r²SCAN+rVV10 run on polar orthorhombic (Pca21) ZrO2 with Ba on 3.12% of the cation sites and W on 3.12% of the cation sites, stress-free, one quasi-random Zr30BaWO64 cell (remark: not checked against measurements) finished: theoretical VBM–CBM gap (counting any defect levels) = 2.72 eV